With DFT (PBE), we obtain for HfPtS4 (P2/m) ((100) biaxial strain, ε = -1.2%) a hole mass (harmonic mean over directions) of 0.605 m_e.

Calculations on Na2Li2OTe (R3m) with MACE-MPA-0 (machine-learned potential) yield an energy of formation of -1.1 eV/atom.